{"formula": "Mn2CoZn", "sg": "P4mm", "xc": "r2SCAN meta-GGA", "11 component of the elastic stiffness tensor in Voigt notation [GPa]": 161, "12 component of the elastic stiffness tensor in Voigt notation [GPa]": 95.4, "13 component of the elastic stiffness tensor in Voigt notation [GPa]": 82.7, "33 component of the elastic stiffness tensor in Voigt notation [GPa]": 145, "44 component of the elastic stiffness tensor in Voigt notation [GPa]": 102, "66 component of the elastic stiffness tensor in Voigt notation [GPa]": 125}
{"formula": "CCr2Ge2Sc2", "sg": "I4/mmm, No. 139", "xc": "r2SCAN meta-GGA", "11 component of the elastic stiffness tensor in Voigt notation [GPa]": 210, "12 component of the elastic stiffness tensor in Voigt notation [GPa]": 39.9, "13 component of the elastic stiffness tensor in Voigt notation [GPa]": 43.2, "33 component of the elastic stiffness tensor in Voigt notation [GPa]": 235, "44 component of the elastic stiffness tensor in Voigt notation [GPa]": 53.9, "66 component of the elastic stiffness tensor in Voigt notation [GPa]": 89.6}
{"formula": "Ag3Zn5", "sg": "Cmmm", "xc": "r2SCAN meta-GGA", "11 component of the elastic stiffness tensor in Voigt notation [GPa]": 112, "12 component of the elastic stiffness tensor in Voigt notation [GPa]": 101, "13 component of the elastic stiffness tensor in Voigt notation [GPa]": 102, "22 component of the elastic stiffness tensor in Voigt notation [GPa]": 170, "23 component of the elastic stiffness tensor in Voigt notation [GPa]": 41.3, "33 component of the elastic stiffness tensor in Voigt notation [GPa]": 173}
{"formula": "MnS6Sb4Se", "sg": "C2/m, No. 12", "xc": "r²SCAN+rVV10", "46 component of the elastic stiffness tensor in Voigt notation [GPa]": -2.2}